Simulation summary

InCl2Br (space group C2/m, monoclinic) (shear strain of +4.5% between the [010] and [001] directions) was studied in HSE06+BSE, where its E_b (lowest direct exciton) equals 1.289 eV, its energy of the first bright exciton equals 3.453 eV and its n_BSE(589 nm) equals 2.014.
Within HSE06+BSE, ordered CaSn0.5Ge0.5Cl4 (space group P-1, triclinic) is found to have an E_b (lowest direct exciton) of 0.674 eV and a n_BSE(589 nm) of 2.181.